Calculated properties

Formula & System & Theory & Remark & Result \\
\hline
otherwise clean Si(001)-2×1 with rebonded SB steps & reaction SiH2Cl* → SiH2* + Cl* (decomposition of an adsorbed fragment; the group's Cl moves to a surface Si atom that is three or more bonds from its site, and its Si atom bonds to a surface Si atom that is bonded to its site) at two neighbouring rebonded atoms at a step's foot (Si-SiH2Cl and Si-Cl), 4.73 nm² cell & HSE06-D3(BJ)//r2SCAN+rVV10 & not checked against measurements; a bare dimer is flat rather than buckled in some state; its electronic state is in doubt; the steps were kept buckled, though a level form with spins is lower in some methods & reaction energy (to the product, at the best site found) -0.92 eV \\
the reaction Al(C2H5)Cl* → Al(C2H5)* + Cl* on Al-terminated θ-CuAl2(001) & - & r2SCAN+rVV10//rev-vdW-DF2 & this method puts whole depositions too far uphill & reaction energy (each species adsorbed separately) 0.22 eV \\
clean (001) surface of C54-TiSi$_2$ & reaction Hf(NEtMe)4 → Hf(NEtMe)3* + NEtMe* (with further changes of bonds; Hf(NEtMe)4 = tetrakis(ethylmethylamido)hafnium), 1.57 nm² cell & optB88-vdW//r2SCAN+rVV10 & not checked against measurements; its electronic state is in doubt; other bonds change too; the slab has a lower form & reaction energy (from the separated reactants to the adsorbed products) -2.89 eV \\
surface reaction CHC(O)CF$_2$O_ads → CHC(CF$_2$)O_ads + O_ads on single-crystal Cu(111) & - & r2SCAN+rVV10//rev-vdW-DF2 & not checked against measurements & reaction energy (each species adsorbed separately) 1.47 eV \\
transfer of one HN(CH$_3$)$_2$ ligand from adsorbed Ti(HN(CH$_3$)$_2$)(NH) onto the N/Ti-terminated TiN(100) surface to leave adsorbed Ti(NH) & - & RPBE//rev-vdW-DF2 & this method puts whole depositions too far uphill & reaction energy (each species adsorbed separately) 0.67 eV \\
NH$_3$* + Br* → NH$_2$* + HBr* step on the (110) surface of Mo & - & rev-vdW-DF2 & not checked against measurements & reaction energy (each species adsorbed separately) 1.73 eV \\
CH$_3$OH* + F* → CH$_3$O* + HF* step on the (111) surface of Ir & - & r2SCAN+rVV10//rev-vdW-DF2 & not checked against measurements & reaction energy (each species adsorbed separately) 0.33 eV \\
surface reaction CH$_3$NC(CH$_3$)(O)NCH$_3$_ads → CH$_3$NC(CH$_3$)(O)NCH$_2$_ads + H_ads on single-crystal Co(0001) & - & rev-vdW-DF2 & not checked against measurements & reaction energy (each species adsorbed separately) -0.15 eV \\
amorphous SiO$_2$ surface with an OH density of 4.1 nm⁻² & reaction [C5H15N2Si]* + Ru(tmm)(CO)3 → [C5H15N2Si]Ru(tmm)(CO)2* + CO (Ru(tmm)(CO)3 = tricarbonyl(trimethylenemethane)ruthenium) at a full inhibitor layer of tris(dimethylamino)(methyl)silane (bound by SiMe(NMe2)3 + H* → SiC5H15N2* + C2H7N; 1.4 per nm²), less one molecule per cell,, 1.45 nm² cell & HSE06-D3(BJ)//r2SCAN+rVV10 & not checked against measurements; one patch of a glass that a learned potential made; the slab has a lower form & reaction energy (from the separated reactants to the adsorbed products) 0.75 eV; reaction energy (from the separated reactants to the separated products) 1.04 eV \\
reaction Rh(cod)(Cp)* → Rh(cyclo[CCH2CH2CHCHCH2CH2CH])(Cp)* + H* on Rh(211) & cod: 1,5-cyclooctadiene & optB88-vdW//rev-vdW-DF2 & this method puts whole depositions too far uphill & reaction energy (each species adsorbed separately) -1.51 eV \\
CH$_3$NC* + O* → CH$_2$NC* + OH* step on the (110) surface of W & - & r2SCAN+rVV10//rev-vdW-DF2 & not checked against measurements & reaction energy (each species adsorbed separately) 1.35 eV \\
dissociation of cyclo[CH(SiCl)CHCHCHCH]* into cyclo[CH(Si)CHCHCHCH]* and Cl* on the Si-terminated (112) surface of tetragonal MoSi$_2$ & - & r2SCAN+rVV10//rev-vdW-DF2 & not checked against measurements; the surface itself rearranges & reaction energy (each species adsorbed separately) -0.18 eV \\
strained Ge(001)-2x1:H (−1.5% in-plane, negative for compression) & reaction H* + H* → H2(g) (recombinative desorption) with one atom from each of two neighbouring top atoms that aren't dimerised (GeH-H and GeH-H), 2.48 nm² cell & r2SCAN+rVV10 & not checked against measurements & reaction energy (to the separated products) -0.04 eV; reaction energy (to the adsorbed products, before desorption) -0.05 eV; desorption energy of the gaseous product 0.01 eV \\
Hf$_2$Si$_2$O$_5$N$_2$ in the amorphous state & reaction Si-O + H2O → Si-OH + H-O of one molecule with one Si-O bond, mean over 3 typical bonds & r2SCAN+rVV10 & this method missed its lab check on reaction energies; a learned potential made the glass; the search is unsure in glasses with a metal; at some sites the attacked bond doesn't fully break & reaction energy (from the free gas and the empty glass, negative if favourable) 0.44 eV \\
amorphous MgAl2O4 & reaction Al-O + H2O → Al-OH + H-O of one molecule with one Al-O bond, at one 1.78 Å bond picked as typical, with the attacked Al bonded to 4 O, and the leaving O to 3 Al at angles of 112° and 117° to the bond & rev-vdW-DF2 on r2SCAN+rVV10 geometries & the same calculation in r2SCAN+rVV10 missed its lab check on reaction energies; a learned potential made the glass; other bonds change too; the search is unsure in glasses with a metal; the attacked bond doesn't fully break & reaction energy (from the free gas and the empty glass, negative if favourable) 0.98 eV \\
Zr$_2$Al$_2$O$_7$ in the amorphous state & reaction Al-O + HF → Al-F + H-O of one molecule with one Al-O bond, at one 1.75 Å bond picked for a low transition state, with the attacked Al bonded to 4 O, and the leaving O to 2 Al and 1 Zr at angles of 108° and 112° to the bond & PBE0-D3(BJ) on r2SCAN+rVV10 geometries & the same calculation in r2SCAN+rVV10 missed its lab check on reaction energies; a learned potential made the glass; other bonds change too; the search is unsure in glasses with a metal; the molecule falls apart with no barrier; the attacked bond doesn't fully break & reaction energy (from the free gas and the empty glass, negative if favourable) -1.04 eV \\
Si(001)-(2×1) with its surface layer replaced by Ge, otherwise H-covered & reaction SiHCl* → Si* + HCl(g) (elimination from an adsorbed fragment; the group's Cl leaves with one of its own H atoms) bridging the two atoms of one dimer (Ge and Ge), 2.36 nm² cell & HSE06-D3(BJ)//r2SCAN+rVV10 with a ωB97M-V cluster correction & not checked against measurements & reaction energy (to the separated products) 2.28 eV; reaction energy (to the adsorbed products, before desorption) 2.16 eV; desorption energy of the gaseous product 0.11 eV \\
hydroxylated monoclinic HfO2(-111), with 2.3 terminal OH, 2.3 bridging OH and 2.3 H2O per nm² & etch step *Hf + *OH + HF(g) + NH3(g) → *Hf-F + H2O(g) + NH3(g) (HF turning OH into H2O, with NH3 as the proton's relay), 1.31 nm² cell & RPBE//r2SCAN+rVV10 & not checked against measurements; the product is barely a minimum & reaction energy (from the separated reactants to the adsorbed products, before desorption) -1.08 eV \\
Ru(0001) with 8.9 O per nm² on its terrace & etch step *RuO2 + *O → RuO3(g) (the Ru is an adatom, and takes O from the terrace), 1.01 nm² cell & RPBE//r2SCAN+rVV10 & not checked against measurements & reaction energy (to the separated products) 2.34 eV; reaction energy (to the adsorbed products, before desorption) 0.37 eV; desorption energy of the gaseous product 1.97 eV; reaction energy (to the adsorbed product in its lowest form found) -0.03 eV; desorption energy of the gaseous product (from its lowest adsorbed form found) 2.37 eV \\
clean silicon (001) 2×1 surface under an equibiaxial in-plane strain of −3.0% & reaction Bi (second layer) + Si (top layer) → Bi (top layer) + Si (second layer) (direct exchange between the top two layers; the two bonded atoms swap places directly, with no adatom or vacancy to help), 2.22 nm² cell & HSE06-D3(BJ)//r2SCAN+rVV10 & not checked against measurements; its electronic state is in doubt & reaction energy -1.70 eV \\
CH$_3$CH(CH$_3$)O ligand loss from Al(CH$_3$CH(CH$_3$)O)Cl* to give AlCl* and CH$_3$CH(CH$_3$)O* on the Al-terminated γ-TiAl(110) surface & - & rev-vdW-DF2 & this method puts whole depositions too far uphill & reaction energy (each species adsorbed separately) 0.37 eV \\
CCN* dissociation into CN* and C* on the Al-terminated Al$_3$Ti(110) surface & - & RPBE//rev-vdW-DF2 & not checked against measurements & reaction energy (each species adsorbed separately) 1.38 eV \\
Cu$_2$O(100) with 5.6 bridging OH per 100 Å² (model for the native oxide on copper) & reaction [C4H9S]* + MoCl5 → Cl* + [C4H9S]MoCl4 at a full inhibitor layer of butanethiol (bound by BuSH + OH* → C4H9S* + H2O; 5.6 per nm²), 1.43 nm² cell & optB88-vdW//r2SCAN+rVV10 & not checked against measurements; a surface atom is drawn up, over an unknown barrier; other bonds change too & reaction energy (from the separated reactants to the adsorbed products) 1.25 eV; reaction energy (from the separated reactants to the separated products) 0.43 eV \\
bond-breaking step that turns adsorbed AlI$_4$ into adsorbed AlI$_3$ plus iodine adatom on Al/Sc-terminated Al$_3$Sc(111) & - & optB88-vdW//rev-vdW-DF2 & this method puts whole depositions too far uphill & reaction energy (each species adsorbed separately) -0.96 eV \\
hydrogenated amorphous silicon carbonitride (a-SiCN:H, 21 at.% H, Si$_{46}$N$_{32}$C$_{26}$H$_{28}$ cell) & reaction Si-N + HF → Si-F + H-N of one molecule with one Si-N bond, mean over 2 typical bonds & r2SCAN+rVV10 & this method missed its lab check on reaction energies; the glass is a bond-switching model; this glass's gap and easiest reactions may be those of defects; many such bonds gave no path; at some sites the attacked bond doesn't fully break & reaction energy (from the free gas and the empty glass, negative if favourable) 0.24 eV \\
H atom transfer from adsorbed CH$_3$CHCH to the Si-terminated CoSi$_2$(111) surface, leaving CH$_2$CHCH* & - & r2SCAN+rVV10//rev-vdW-DF2 & not checked against measurements & reaction energy (each species adsorbed separately) 0.07 eV \\
bond-breaking step that turns adsorbed CH$_2$C into adsorbed CHC plus hydrogen adatom on Al/Ni-terminated NiAl(110) & - & RPBE//rev-vdW-DF2 & not checked against measurements & reaction energy (each species adsorbed separately) 0.39 eV \\
the reaction H2* → 2 H* on Si-terminated MnP-type RhSi(011) (axes b < a < c) & - & r2SCAN+rVV10//rev-vdW-DF2 & not checked against measurements & reaction energy (each species adsorbed separately) -0.69 eV \\
bond-breaking step that turns adsorbed AlHF$_2$ into adsorbed AlF$_2$ plus hydrogen adatom on Al/Rh-terminated RhAl(110) & - & r2SCAN+rVV10//rev-vdW-DF2 & this method puts whole depositions too far uphill & reaction energy (each species adsorbed separately) 0.04 eV \\
the reaction CH3CH2CH2* → CH3CH2CH* + H* on Pt(111) & - & r2SCAN+rVV10//rev-vdW-DF2 & not checked against measurements & reaction energy (each species adsorbed separately) -0.17 eV \\
bare α-MoO3(010) & ligand transfer O* + BF3 → O-BF2* + F*, which hands F to a top Mo atom (originally bonded to 6 O), 1.29 nm² cell & RPBE//r2SCAN+rVV10 & not checked against measurements; a structure isn't fully relaxed; the slab may be too thin & reaction energy (from the separated reactants to the product) 1.07 eV \\
(0001) surface of β-Si$_3$N$_4$ with 6.0 OH and 6.0 NH groups per square nanometre & reaction OH* + AcOH → OAc* + H2O (AcOH = acetic acid), 1.50 nm² cell & HSE06-D3(BJ)//r2SCAN+rVV10 & not checked against measurements; the slab has a lower form & reaction energy (from the separated reactants to the adsorbed products) -0.20 eV; reaction energy (from the separated reactants to the separated products) -0.05 eV; desorption energy of the gaseous product 0.15 eV \\